DFT-PBEsol predicts that MnFe₃Pt in I4mm has a V/N of 12.2 Å³ per atom.
revTPSS predicts that CoIrAl2 in I4/mmm has a V/N of 12.4 Å³ per atom.
Experimentally, unstrained In2O3 (Ia-3) has a band gap of 2.6 eV. TM predicts that In₂O₃ in C2/m (+3% (001) biaxial strain) has a calculated minimum direct band gap of 0.836 eV.
DFT (r2SCAN) predicts that Nb₂Rh in Fmmm has an electronic DOS in a window of about ±0.2 eV centered on the Fermi energy of 0.946 states/eV per atom, an average v_F of 4.474 10⁵ m/s, a Hill-averaged shear modulus G_H of 54.02 GPa, a modulus of elasticity (Hill average) of 149.1 GPa, a Hill-averaged Poisson ratio of 0.381 and a longitudinal sound velocity v_l (polycrystalline) of 5.380 km s⁻¹.
DFT-PBEsol predicts that NaHSe in Cc has a lowest Γ-point phonon frequency excluding acoustic modes (imaginary reported as negative) of 48.01 cm^-1, an average high-frequency dielectric constant of 3.009, a strong optical absorption onset E_onset at 10 μm⁻¹ of 4.189 eV, a reflectance (589 nm) of 10.30 %, a refractive index at a wavelength of 589 nm of 1.945 and an optical extinction coefficient at a wavelength of 589 nm of 0.000.
DFT-PBEsol gives TaCoCu4 in F-43m a Hill-averaged Poisson ratio of 0.329, a longitudinal sound velocity v_l (polycrystalline) of 5.280 km s⁻¹, a S-wave velocity of the polycrystalline material of 2.668 km s⁻¹ and a Debye temperature derived from elastic moduli of 388.4 K.
r²SCAN-L predicts that AgAuNiSb in P3m1 has a V/N of 18.8 Å³ per atom.
SevenNet-0+D3(BJ) (machine-learned potential) gives Pb₂AlTaO₆ in Fm-3m a lowest Γ-point phonon frequency excluding acoustic modes (imaginary reported as negative) of -32.44 cm^-1.
hybrid DFT (HSE06) gives Cu₄BeZnGe₂Se₆Te₂ in Pm (+1.6% biaxial (001) strain at constant perpendicular cell length) a calculated minimum direct band gap of 0.427 eV.
SevenNet-l3i5+D3(BJ) (machine-learned potential) gives SrCd₂Cl₆ in C2/m a lowest Γ-point phonon frequency excluding acoustic modes (imaginary reported as negative) of 38.38 cm^-1.
hybrid DFT (HSE06) predicts that Mg2LaSmCu4 in P-6m2 (-0.5% uniaxial strain along [0001]) has an electronic DOS in a window of about ±0.2 eV centered on the Fermi energy of 0.526 states/eV per atom, a spin polarization near E_F of 18.64 % and a max. atomic spin moment m_s of 5.705 Bohr magnetons.
DFT (LDA) predicts that MnFeGe in Pmmn (at 2 gigapascals) has an electronic DOS in a window of about ±0.2 eV centered on the Fermi energy of 0.696 states/eV per atom, a spin polarization near E_F of -36.18 % and a max. atomic spin moment m_s of 2.665 Bohr magnetons.
hybrid DFT (HSE06) gives Zr₂Pt₂Te₃Se₅ in Pm (uniaxially strained by -0.8% along [010]) a calculated energy band gap of 0.00 eV.
DFT-PBEsol predicts that Fe₅Sn₇ in I4mm has a formation energy per atom of -0.02 eV per atom.
DFT-PBEsol predicts that Sr₃CaZr₄O₁₂ in P-42m (remark: doubtful) has a harmonic mean of the directional hole effective masses of 0.890 m₀.
r²SCAN-L gives TiFeCo₄ in F-43m (remark: doubtful) a magnetization M of 1.28 μB/atom.